Calculated properties

TiZrTaSe$_{6}$, Sn substitutional on Ti in a sheet, 1/4 substitution by DFT-LDA -> work function Φ 5.34 eV
TiCoNi$_{2}$Al$_{2}$, thin film exposing the (010) face, film thickness ~12 Å, plane indexed on the ordered lattice by DFT-LDA -> work function Φ 5.03 eV
SrAg$_{3}$Ga$_{2}$(1 1 0) slab (C2/m, #12), 4.1 Å slab by r2SCAN+D4 -> work function Φ 3.63 eV
mu-Ta$_{6}$Ni$_{7}$(10$\bar{1}$1) slab, 4.1 Å slab by r²SCAN -> work function Φ 4.21 eV
YNi$_{4}$GaAl$_{2}$(11$\bar{2}$0) slab (R$\bar{3}$m, #166), 8.0 Å slab by r²SCAN -> work function Φ 4.36 eV
BaPt$_{4}$Si$_{4}$(1 0 0) slab (I4/m, #87), 4.2 Å slab by BLYP -> work function Φ 3.97 eV
TiRh, thin film exposing the (001) face, roughly 8 Å in thickness, outermost Rh sites occupied by Ni by r²SCAN -> work function Φ 4.13 eV
ε-Ag$_{3}$Sn(1 0 0) slab, 4.8 Å slab by GGA-PBEsol (remark: doubtful) -> work function Φ 4.50 eV